Simulation summary

Within PBEsol, a substitutional Na impurity at the Li site (Na_Li) (site 2 of 2) in monoclinic YLaLi₂Te₄ [P2/m, #10] (substituted fraction x = 1/8) is found to have an energy of substitution of 0.1 eV.

Within r2SCAN+rVV10, Fe substituting for V (8-fold site) in V3Ru5 [Pbam] (1 in 12) (remark: doubtful: it includes the strain energy of another functional's geometry) is found to have an energy of substitution of 1.2 eV.

the orthorhombic PdPtMn₂(110) surface [Pmmm, #47] (4.4 Å thick) was studied in PET-OMat-S (machine-learned potential) (remark: not the ground state), where its surface formation energy equals 1.3 J/m^2.

A free-standing 2D crystal of tetragonal NbSiSe [P4/nmm, #129] (3 monolayers) was studied in LDA (VWN), where its density of states within about 0.2 eV of the Fermi energy equals 0.443 states/eV per atom.

LuAg5 [C2/m] was studied in PBEsol, where its density of states within about 0.4 eV of the Fermi energy equals 0.384 states/eV per atom.

Within LDA, a substitutional Br impurity at the S site (Br_S) (site 2 of 4) in trigonal Hf₄S₄SeTe₃ [P3m1, #156] (substituted fraction x = 1/12) is found to have a density of states within about 0.4 eV of the Fermi energy of 0.334 states/eV per atom.

orthorhombic NiPt₃Y₂Ge₄ [C222, #21] was studied in WC (remark: doubtful: the cells may differ in a second way, such as a distortion that only some of them made, so their differences needn't come from the stated change), where its density of states within about 0.4 eV of the Fermi energy equals 0.552 states/eV per atom.

the tetragonal CuMoTi₆(100) surface [I4/mmm, #139] (4.3 Å thick) was studied in r2SCAN, where its mean nearest-neighbor separation equals 2.537 angstrom, its film thickness (nucleus to nucleus) equals 2.034 angstrom and its shortest interatomic distance equals 2.495 angstrom.